Simulation summary

Crystal	System	Theory	Remark	Vertical (Franck–Condon) transition level from charge state -1 to 0, above EV of Ge [eV]	Reorganization energy in the final charge state, q = -1 → 0 [eV]	Mass-weighted atomic displacement on charge capture or emission, ΔQ (0/-1) [amu^½ Å]
near-interface O vacancy in GeO2/Ge(111)	z = 3.6 Å into a-GeO2 (z = 0 at interface 1), bonding neighbors: 2 Ge	HSE06	one site in one model; one charge is only metastable; this method missed its lab check; includes rebonding	0.22	1.37	9.4